First-principles data

Crystal & Space group & Case & Theory & Remark & Result \\
\hline
gas-phase dissociative ionization e⁻ + NbCl5(OMe2) → NbCl5 + Me2O⁺ + 2 e⁻ & - & - & B2GP-PLYP-D3(BJ)//ωB97X-D3(BJ) & not checked against measurements & thermochemical reaction threshold ΔE(0 K) 10.66 eV \\
amorphous Ga-Zn oxide (Ga:Zn = 1:1) & - & O atom (bonded to 1 Ga and 3 Zn; 2.86 Å from the defect) at an O vacancy with one H 2.5 Å away (charge -1; as H on metal; the missing O was bonded to 1 Ga and 2 Zn; the metals nearest to the vacant site are Ga at 1.6 Å, Zn at 1.7 Å, Zn at 2.2 Å, Ga at 2.9 Å and Ga at 3.3 Å) & r2SCAN & not checked against measurements; a learned potential made the glass; metals trap two of the electrons; without the cell's charged background, about 0.2 eV higher per unit of positive charge; with the core hole its sign may differ & initial-state oxygen 1s core-electron binding energy minus its mean value in the film without defects -0.28 eV; initial-state chemical shift of the O 1s XPS binding energy from the same atom's defect-free value -0.20 eV \\
HfC & Fm-3m, cubic & vacancy-mediated Ir diffusion, on C's site, paired with a vacancy of C & PBEsol on r²SCAN geometries & not checked against measurements & binding energy of the solute–vacancy pair (positive values mean binding) 0.40 eV \\
acid dissociation [TeO(C₂H₄NO₂)(OH)₄]⁻ ⇌ [TeO₂(C₂H₄NO₂)(OH)₃]²⁻ + H⁺ in aqueous solution & - & ligand, in any protonation state: glycinate & LC-ωPBE-D3(BJ)/SMD//B3LYP-D4 with no outer waters and a literature proton hydration energy & the same calculation in ωB97M-V/SMD missed its lab check; the method's mean absolute error on like measurements is 4.1 log units & acid ionization constant (pK_a) at 25 °C 14.4 \\
amorphous 3:2:1 indium-gallium-zinc oxide & - & O atom (bonded to 1 Ga and 3 Zn; 3.85 Å from the defect) at interstitial H (charge +1; as a hydroxyl; nearest metals Ga at 2.2 Å, Ga at 2.4 Å, Zn at 2.5 Å, In at 3.0 Å and In at 3.0 Å) & r2SCAN & such values missed their lab check; a learned potential made the glass & C_Q(¹⁷O) -2.22 MHz; quadrupole asymmetry parameter η 0.65 \\
MgZnO₂ in space group Pmc2₁ with 3.12% Sn substitution on the Zn sublattice, 6.6×10²⁰ cm⁻³ & - & ordered alloy, periodic array of neutral dopants, at the undoped r2SCAN lattice, no spin-orbit coupling & LAK on r²SCAN geometries & not checked against measurements & calculated energy gap of the pure host crystal 2.854 eV; calculated E_LUMO − E_HOMO of the doped cell over the sampled k-points 1.203 eV \\
Cu diffusion along the coincidence interface of Ru(0001) with N-terminated wurtzite AlN(000-1) & - & matched at 4:3 surface cells, rotated by 30°, AlN strained by 0.5% and 0.5% & PBEsol & the same calculation in r2SCAN missed its lab check; an idealized interface & migration energy of the Cu–vacancy pair on Ru sites along [2-1-10] 2.33 eV; migration energy of the Cu–vacancy pair on Ru sites along [01-10] 2.33 eV \\
diamond-cubic Ge & Fd-3m, cubic & substitutional Tc atom (Tc(Ge)), net spin 1 μB at charge 0 and 0 μB at charge -1 & DD-r²SCAN & such values missed their lab check & full width at half maximum of the emission band at 0 K for electron capture at charge 0 0.08 eV \\
otherwise H-terminated Si(110) & - & band of the Ge-Si stretch of SiH3 bonded to Ge (one mode per cell) at the reacting site after the step Si2H6(g) → SiH3* + SiH3* (at two bonded surface atoms (bare Si and bare Ge)), 1.3 nm² cell & r²SCAN+rVV10 & not checked against measurements; the product may have lower forms; less sure, as it couples to atoms that were held & absolute IR intensity A per cell (E-field perpendicular to the surface) 0.0 km/mol \\
dissociation step *Rh(CH₂CHCH₂)₃ → *Rh(CH₂CHCH₂)₂ + *CH₂CHCH₂ on O/Rh(111) with 10.2 O atoms per nm² already on the surface & - & 1.57 nm² cell & harmonic transition-state theory on r²SCAN+rVV10//rev-vdW-DF2 & the same calculation in rev-vdW-DF2 missed its lab check on clean surfaces' barriers; an adsorbed state may be short-lived; the path may rise further; only an estimate, as no saddle converged; the slab's lower magnetic state isn't used; may be too fast, as any rise to the separated fragments isn't counted & log10 of the rate constant of the forward reaction in s⁻¹ at 200 °C 10.6; log10 of the rate constant of the forward reaction in s⁻¹ at 300 °C 10.9 \\
intermediate 1 in the scission of the Si-Ge bond of SiGe (cluster model Si(GeH₃)(OH)₂-GeH₃) by the HF₂⁻ anion in an aqueous medium & - & 2 further explicit waters, etchant at 1 mol/L, associative path; at this point: adduct & ωB97M-V/SMD//B3LYP-D4 & - & Wiberg index of the scissile Si–Ge bond to the leaving group 0.89; IAO atomic charge at the Si centre 1.22 e; intrinsic atomic orbital (IAO) charge of the departing germanium 0.14 e; WBI(Si–F, new bond) 0.41 \\
gas-phase silylation reaction Hf(N(CH₃)₂)4 + Si₂H₆ → Hf(N(CH₃)₂)3(SiH₃) + SiH₃N(CH₃)₂ & - & - & ωB97X-D3(BJ) & - & entropy of reaction at 298 K and 1 bar 9.9 J/(mol K); zero-point energy difference (products minus reactants) 6.1 kJ/mol \\
CCCHCCC(ads) → CCHCC(ads) + C2(ads) on IrAl(110) (Al/Ir termination, Al precoverage 15.6 nm⁻²) & - & 1.02 nm² cell & optB88-vdW//rev-vdW-DF2 & not checked against measurements; the surface itself rearranges; an adsorbed state may be short-lived & energy of reaction with all species adsorbed separately 0.56 eV \\
the reaction Co(CO)2(NO)* → Co(CO)2* + NO* on Co(0001) & - & - & optB88-vdW//rev-vdW-DF2 & the same calculation in rev-vdW-DF2 missed its lab check; a ligand is bound by another atom than usual & intrinsic activation energy of the surface step, from the adsorbed reactant 0.08 eV \\
amorphous 5:1:6 indium-gallium-zinc oxide & - & Zn atom (bonded to 4 O; 3.41 Å from the defect) at an O vacancy (charge +2; the missing O was bonded to 1 In and 2 Zn; nearest metals In at 2.2 Å, Zn at 2.7 Å, Zn at 2.8 Å, Zn at 2.8 Å and Zn at 3.0 Å) & HSE06 on r²SCAN geometries & such values missed their lab check; a learned potential made the glass; includes a lasting rearrangement of the glass & ⁶⁷Zn quadrupolar coupling constant C_Q 22.5 MHz \\
amorphous HfF₄ & - & ligand transfer F* + Sn(acac)2 → acac* + SnF(acac), which hands acac to a top Hf atom (originally bonded to 6 F), 1.39 nm² cell & r²SCAN+rVV10 & one site of one small amorphous model & d(O–Hf) of the new bond in the product 2.06 angstrom \\
Al₂SiO₅ film on the GaN(0001) substrate & - & Ga atom (bonded to 1 H at 1.78 Å and 4 N at 1.97 to 2.02 Å; bonded to the added H; 4.2 Å into the GaN from the interface at the N face (000-1) of GaN) at interstitial H (charge -1; 4.9 Å into the GaN from the interface at the N face (000-1) of GaN) in a stack & r²SCAN ΔSCF on HSE06 geometries & atoms' shifts narrowly missed their lab check; one small model of the interface & Ga 2p binding energy shift referenced to the average in the interior of defect-free GaN -0.67 eV \\
amorphous 4:2:3 indium-gallium-zinc oxide & - & Zn atom (bonded to 4 O; to 5 O without the defect; 1.92 Å from the defect) at an O vacancy (charge 0; the missing O was bonded to 1 In, 1 Ga and 1 Zn; nearest metals Ga at 1.7 Å, Zn at 1.9 Å, In at 2.4 Å, Zn at 3.0 Å and Zn at 3.5 Å) & r2SCAN & such values missed their lab check; a learned potential made the glass & ⁶⁷Zn quadrupolar coupling constant C_Q 15.4 MHz; quadrupole asymmetry parameter η 0.51 \\
surface reaction Al(CH₃)₂Cl* → Al(CH₃)₂* + Cl* on aluminum-terminated Al₃Ti(110) precovered with 3.6 N(CH₃)₂/nm² & - & 1.4 nm² cell & rev-vdW-DF2 & the layer rearranges into a higher form than its reference, and a lower one may exist & Al-Cl bond length in the transition state (breaking bond) 2.87 angstrom; ν_imag of the transition state (magnitude, slab frozen) 65 cm⁻¹; Bader charge on the adsorbate in the transition state (net) -0.22 e; ΔZPE‡ (forward) 0.02 eV \\
Mo(110) with 0.5 ML O in threefold hollows, (2×1) & - & band of the in-plane vibration of H bonded to three Mo (mixed with the up-and-down vibration of H bonded to three Mo; the higher in wavenumber of 2 such; one mode per cell) at the reacting site after the step H2S → SH* + H* (H2S dissociates at a bond to H), 1.1 nm² cell & rev-vdW-DF2 & such values missed their lab check in r2SCAN+rVV10; the product may have lower forms & ω_harm 827 cm⁻¹ \\
bare AlSb(110) & - & reaction Si2H6(g) → SiH3* + SiH3* (dissociative adsorption; SiH3 goes to the Sb atom and SiH3 to the Al atom) at two bonded surface atoms (bare Al and bare Sb), 1.61 nm² cell & ωB97M-V//r²SCAN+rVV10 & r2SCAN+rVV10 missed its lab check on barriers & activation energy from the adsorbed state 1.66 eV; apparent activation energy (TS relative to the separated reactants) 0.90 eV; energy barrier of the reverse step 1.87 eV; overall barrier height, largest energy difference between any state and a later, higher one 1.66 eV \\
amorphous In-Zn oxide (In:Zn = 1:1) & - & In atom (bonded to 6 O; to 5 O without the defect; 2.68 Å from the defect) (the higher in coupling of 2 such) at interstitial H (charge -1; as a hydroxyl; nearest metals Zn at 2.6 Å, Zn at 2.6 Å, In at 2.7 Å, In at 2.7 Å and Zn at 3.0 Å) & LAK on r²SCAN geometries & such values missed their lab check, which had only other elements; a learned potential made the glass; it may ionize in a larger cell; metals trap two of the electrons, and in HSE06 such forms are almost never as stable as charge +1; includes a lasting rearrangement of the glass & ¹¹⁵In nuclear quadrupole coupling constant (C_Q) 285 MHz \\
cubic diamond (C) & - & substitutional Mg atom next to a C vacancy (Mg(C)–v(C)), net spin 3 μB at charge -1 and 2 μB at charge -2 & HSE06 & the spin is unsure; such values missed their lab check & reorganisation energy λ for q = -1, starting at the q = -2 equilibrium geometry 0.11 eV; SHR in charge state -1, from the geometry of charge state -2 1.5; effective vibrational energy ħΩ of the charge -1 state along the -1/-2 configuration coordinate 75 meV; reorganisation energy λ for q = -2, starting at the q = -1 equilibrium geometry 0.11 eV; SHR in charge state -2, from the geometry of charge state -1 1.4; effective vibrational energy ħΩ of the charge -2 state along the -1/-2 configuration coordinate 74 meV \\
near-interface H interstitial in Al₂O₃/Si(001) & - & 0.5 Å into the amorphous Al2O3 from interface 1, the upper (001) face of Si against Al2O3, bonded to 1 O at charge +1, bonded to 1 Al at charge -1 & HSE06 & one site in one model; its depth differs with its charge & spin-only total magnetic moment of the supercell, charge state +1 0.00 μ_B; d(H–O), shortest bond of the H atom, q = +1 1.005 angstrom; partial charge of the hydrogen atom from intrinsic atomic orbitals, charge state +1 0.39 e \\
gas-phase oxidative addition Ir(hfac)(CO) + N2H4 → Ir(hfac)(NH2)2(CO) & - & hfac: hexafluoroacetylacetonate & transition-state theory with Eckart tunneling on PW6B95-D3(BJ)//ωB97X-D3(BJ) & the same calculation in ωB97M-V missed its lab check on rates; spin-contaminated; overstated, as the saddle lies below the reactants; may be far slower at low pressure & log10 k_HPL at 100 °C (k in cm³/molecule/s) -13.0; log10 k_HPL at 200 °C (k in cm³/molecule/s) -13.3; log10 k_HPL at 300 °C (k in cm³/molecule/s) -13.5; log10 k_HPL at 400 °C (k in cm³/molecule/s) -13.6 \\
TaB₂ & P6/mmm, hexagonal & carbon trapped by the boron vacancy & PBEsol on rescaled r²SCAN geometries & not checked against measurements; the real crystal is probably full of vacancies, unlike this ideal one & log10 of the vacancy concentration per host atom required to trap 50% of the C at 100 °C -35.0; log10 of the vacancy concentration per host atom required to trap 50% of the C at 400 °C -19.5; log10 of the vacancy concentration per host atom required to trap 50% of the C at 800 °C -12.4 \\
ZrO₂ with the monoclinic P21/c structure and dual cation substitution by Ca (6.25%) and Mo (6.25%) & - & stress-free, one quasi-random Zr28Ca2Mo2O64 cell & r²SCAN+rVV10 & - & ρ 5.707 g cm⁻³; effective infrared-active mode frequency 333 cm⁻¹ \\
Si₃H₈ adsorbed on Si-terminated CoSi₂(111) precovered with 3.4 ethylcyclopentadienyl (EtCp) per nm² & - & 1.49 nm² cell & r²SCAN+rVV10//rev-vdW-DF2 & the same calculation in rev-vdW-DF2 missed its lab check on clean surfaces; the layer has a lower arrangement that the search missed; the clean surface's cell may differ in width & coverage-induced change in adsorption energy from the clean surface (positive if weaker) 0.06 eV \\
ordered In₀.₂₅Al₀.₇₅P & P-43m, cubic & interstitial Mg (Mgᵢ), an ordered alloy & HSE06 & a lower state may be missing; a further charge may be stable; the guest may have taken a host atom's site; this method missed its lab check & lower end of the stable charge-state range 0.00 e \\
gas-phase protolysis Ir(MeCp)(cod) + N2H4 → Ir(NH2NH)(cod) + MeCpH & - & MeCpH: 1-methylcyclopentadiene, cod: 1,5-cyclooctadiene & ωB97X-D3(BJ) & - & entropy of reaction at 298 K and 1 bar 23.7 J/(mol K); zero-point energy difference (products minus reactants) -4.2 kJ/mol \\
the reaction OH* → H* + O* on Si/Ti-terminated C54-TiSi2(131) (axes a < b < c) & - & - & RPBE//rev-vdW-DF2 & the surface itself rearranges & intrinsic activation energy of the surface step, from the adsorbed reactant 1.06 eV \\
tetragonal GeO₂ & - & substitutional Cd on the Ge site (Cd(Ge)), charge -1, spin 1/2, about D2h symmetry, nucleus: Ge with 6 O at 1.79 to 1.93 Å, 3.48 Å from the atom with the most spin, mean of 4 alike & r²SCAN on HSE06 geometries & the isotropic part lacks core polarization & isotropic component of the germanium-73 hyperfine tensor 0.71 MHz; ⁷³Ge dipolar hyperfine constant T (A∥ = a_iso + 2T) -0.04 MHz \\